orthorhombic Hf3GaC (Cmcm) / DFT-r2SCAN / ωp: 4.25 eV / root-mean-square Fermi velocity: 5.01 ×10⁵ m/s / ρλ: 14.1 ×10⁻¹⁶ Ω m² / min. plasma freq.: 2.87 eV / Drude plasma energy (maximum over directions): 5.99 eV / resistivity–mean free path product along the best axis: 7.59 ×10⁻¹⁶ Ω m²
orthorhombic SrAg5Sn2 (Immm) / DFT-r2SCAN / ωp: 4.92 eV / root-mean-square Fermi velocity: 7.50 ×10⁵ m/s / ρλ: 16.1 ×10⁻¹⁶ Ω m² / min. plasma freq.: 4.67 eV / Drude plasma energy (maximum over directions): 5.11 eV / resistivity–mean free path product along the best axis: 14.7 ×10⁻¹⁶ Ω m²